Simulation summary

According to PBEsol, FrK3I4 in Cmmm has a hole mass (harmonic mean over directions) of 1.077 m_e, a shear modulus (Hill average) of 5.39 GPa, a Young's modulus (Hill average) of 13.96 GPa, a Poisson's ratio (Hill average) of 0.296 and a longitudinal speed of sound in a polycrystal of 2.231 km/s.